DFT results

Q: What does PBEsol ΔSCF on r2SCAN+rVV10 geometries give for a C atom (in C12H13Ru; bonded to H, 2 C and Ru; C-C 1.42 to 1.46 Å, C-Ru 2.39 Å; one of 6 alike) of reacted (benzene)(1,3-cyclohexadiene)ruthenium (split into C12H13Ru (on Ru) and H (on Ru)) on clean Ru(0001) (coverage 0.99 per nm²) (remark: its lab check passed, but had no case like this; other products may be lower)?
A: The EB(C 1s) (EF = 0, calibrated to one experimental line) is 284.33 eV.

Task: estimate the LAK on r2SCAN geometries result for an O atom (bonded to 2 In and 1 Ga at 1.84 to 2.14 Å) in amorphous 3:1:1 indium-gallium-zinc oxide (defect-free, quenched sample 1) (remark: such values missed their lab check; a learned potential made the glass).
Answer: ¹⁷O quadrupole coupling C_Q (eQV_zz/h) 4.43 MHz

Task: estimate the LAK on r2SCAN geometries result for an O vacancy (charge +1; the missing O was bonded to 1 In and 2 Zn; nearest metals Zn at 1.7 Å, In at 2.2 Å, Zn at 2.3 Å, Zn at 3.7 Å and In at 4.0 Å) in low-density amorphous structure of InGaZnO4 at 5.24 grams per cubic centimetre (remark: not checked against measurements; a learned potential made the glass; this form is never the stable one in HSE06).
Answer: RMS field spread σB of the whole In, Ga and H EPR hyperfine pattern about its center of gravity 298.4 mT, rms EPR linewidth ΔB_rms (whole pattern, In, Ga and H hyperfine structure, top-contributing nucleus left out) 10.4 mT and PR_spin (fraction of cell, ≈170 atoms) 0.044

Q: What does r2SCAN give for Al at the Σ13 (510)[001] symmetric tilt grain boundary in fcc Cu (one solute atom per 0.98 nm²) (remark: only its sign was checked against measurements)?
A: The Rice-Wang change in work of separation per solute atom, solute left in its as-cleaved position (negative if embrittling) is 0.12 eV and the solute-induced change in work of separation, without solute migration to a more stable surface site is 0.02 J/m2.

Task: estimate the r2SCAN-D4/SMD//B3LYP-D4 result for the breaking of the Si–O bond by aqueous HF in a SiF3-OSi(NH2)3 cluster representing silicon oxynitride (3 further explicit waters, etchant at 1 mol/L, associative path) (remark: this method missed its lab check).
Answer: G(reactant complex) − G(separated reactants) at 25 °C 3.7 kJ/mol, G(first intermediate, adduct) − G(separated reactants) at 25 °C -19.5 kJ/mol, ΔG(separated reactants → TS2) at 25 °C with 2 H transfers in TS2 -17.9 kJ/mol, G_rel of intermediate 2 (adduct, 25 °C, reference: reactants at infinite separation) -32.9 kJ/mol, free energy of the third transition state (Si–F bond forming, hydrogen transfer) with respect to the isolated reactants at 25 °C 0.3 kJ/mol and Int3 adduct free energy vs. free reactants (25 °C) -29.0 kJ/mol

Task: estimate the r2SCAN result for a Zn atom (neighbours O at 1.82 and 1.92 Å; H at 1.58 Å; nearest metal Zn at 2.78 Å; 1.58 Å from the defect) at interstitial H (charge -1; as H on metal; nearest metals Zn at 1.6 Å, Zn at 1.7 Å, Zn at 2.4 Å, Zn at 2.8 Å and Ga at 3.5 Å) in gallium zinc oxide (amorphous, 2 Ga per 1 Zn) (remark: not checked against measurements; a learned potential made the glass; usually not the lowest form at this charge; includes a lasting rearrangement of the glass; without the cell's charged background, about 0.2 eV higher per unit of positive charge; with the core hole its sign may differ).
Answer: Zn 1s XPS binding energy shift (initial-state approximation) referenced to the mean of all Zn sites in the defect-free film 0.78 eV and initial-state zinc 1s core-electron binding energy minus that of the same atom without the defect 0.80 eV

Q: What does HSE06 give for H_i–F_i in alpha-quartz O2Si (in its lowest form at each charge) (remark: not checked against measurements)?
A: The hydrostatic strain-induced shift in formation energy for charge state q = 0 at ΔV/V = -1.5% is 97 meV, the hydrostatic strain-induced shift in formation energy for charge state q = 0 at ΔV/V = +1.5% is -90 meV, the strain-induced shift in formation energy under -2% in-plane biaxial strain on (001), charge state q = 0 is 266 meV, the strain-induced shift in formation energy under +2% in-plane biaxial strain on (001), charge state q = 0 is -213 meV, the ΔE_form (-1% strain, uniaxial stress ∥ [100], q = 0, most stable orientation) is 36 meV and the ΔE_form (+1% strain, uniaxial stress ∥ [100], q = 0, most stable orientation) is -85 meV.

Q: What does DD-r2SCAN give for Zr on Hf's site next to a vacancy of O in monoclinic HfO2 [P21/c] (on the O site with 4 Hf neighbours at a mean 2.20 Å, net spin 1 μB at charge +1 and 0 μB at charge 0, in a metastable form at charge +1) (remark: such values missed their lab check)?
A: The vertical emission energy for radiative electron capture at charge state +1 is 1.43 eV and the vertical optical transition energy for electron ionization at q = 0 is 3.42 eV.

Task: estimate the r2SCAN result for interstitial Na in ZrN [Fm-3m] (remark: not checked against measurements).
Answer: dissolution energy of Na, referenced to bulk Na 8.60 eV

Q: What does r2SCAN+rVV10 give for a surface O atom (bonded to 2 Zr, and to Si of the adsorbate; 0.1 Å above the adsorbate-free surface's top heavy atom) beside reacted Si2H6 (split into SiH3 (on O) and SiH3 (on Zr)) on bare, unpassivated (-111) surface of the monoclinic polymorph of ZrO2 (coverage 0.75 per nm²) (remark: other products may be lower)?
A: The minimum bond distance r_min(O–Zr) is 2.19 Å, the max. O-Zr bond distance is 2.24 Å and the surface–adsorbate O–Si bond length is 1.64 Å.

Q: What does rev-vdW-DF2 give for atomic H coadsorbed with 5.3 preadsorbed CH3 per nm² on Mo(110) (1.12 nm² cell) (remark: this method missed its lab check on clean surfaces)?
A: The formation energy w.r.t. H2 gas is -0.63 eV and the weakening of adsorption relative to the clean surface (positive if weaker) is 0.07 eV.

Q: What does RPBE + dilute-defect thermodynamics with r2SCAN vibrations give for V_Zr in Al3Zr [Pm-3m] (remark: the same calculation in r2SCAN missed its lab check on diffusion in compounds)?
A: The log10 of the equilibrium defect site fraction (per lattice site) at 400 °C, on-stoichiometry is -4.7, the log10 of the equilibrium defect concentration per lattice site at 400 °C with 0.2 at.% excess Al is -2.6 and the log10 of the equilibrium defect concentration per lattice site at 400 °C with 0.2 at.% excess Zr is -6.7.

Task: estimate the scalar-relativistic LDA result for a single gas-phase pair of neutral V and Ni atoms (lowest electronic state found, head-on collision, by centre-of-mass energy) (remark: not checked against measurements).
Answer: closest-approach distance at 1 eV 1.445 Å, closest-approach distance at 3 eV 1.388 Å, closest-approach distance at 10 eV 1.268 Å, closest-approach distance at 30 eV 1.110 Å, closest-approach distance at 100 eV 0.901 Å and closest-approach distance at 300 eV 0.701 Å

Q: What does HSE06-D3(BJ)//r2SCAN+rVV10 give for the reaction O-H* + SiH3Me → O-SiH2Me* + H2 (SiH3Me = methylsilane) on amorphous Al2O3 surface with an OH density of 7.2 nm⁻² (1.11 nm² cell) (remark: not checked against measurements; one patch of a glass that a learned potential made; the slab has a lower form)?
A: The E(separated products) − E(separated reactants), with the surface annealed is -0.80 eV.

Q: What does transition-state theory on HSE06-D3(BJ)//r2SCAN+rVV10 with a CCSD(T) cluster correction give for the reaction O-H* + InMe3 → O-InMe2* + CH4 (first ligand exchange) on Si(100)-(2×1):OH,H (1 OH + 1 H per dimer, all OH on one side of the row) (1.18 nm² cell) (remark: r2SCAN+rVV10 missed its lab check on barriers)?
A: The log10 of the barrier-crossing rate in s⁻¹ per vacant site from the gas phase at 100 °C and 1 Torr is 3.3, the log10 of the barrier-crossing rate in s⁻¹ per vacant site from the gas phase at 200 °C and 1 Torr is 2.8, the log10 of the barrier-crossing rate in s⁻¹ per vacant site from the gas phase at 300 °C and 1 Torr is 2.4, the log10 of the barrier-crossing rate in s⁻¹ per vacant site from the gas phase at 400 °C and 1 Torr is 2.2, the log10(kf/s⁻¹) at 100 °C starting from the adsorbed pre-reaction complex is 4.6 and the log10(kf/s⁻¹) at 200 °C starting from the adsorbed pre-reaction complex is 6.6.

Q: What does ωB97M-V//r2SCAN+rVV10 give for the reaction N-H* + Ru(dmpd)2 → N-Ru(dmpd)* + Hdmpd (Ru(dmpd)2 = bis(2,4-dimethylpentadienyl)ruthenium) at a full inhibitor layer of acetic acid (bound by AcOH + NH2* → C2H3O2* + NH3; 4.3 per nm²) on amorphous Si3N4 with 4.3 NH2 and 4.3 NH per nm² (1.16 nm² cell) (remark: not checked against measurements; a higher saddle may lie on the way; a spectator ligand has slipped on or left its metal; its edge-sharing tetrahedra may be unusually reactive; one patch of a glass that a learned potential made; the slab has a lower form)?
A: The apparent activation energy relative to the separated reactants is 2.71 eV, the ETS − EIS, with the adsorbed state as initial state (IS) is 3.66 eV and the change in transition-state energy due to the inhibitor (inhibited − uninhibited, most favorable site on each) is 2.13 eV.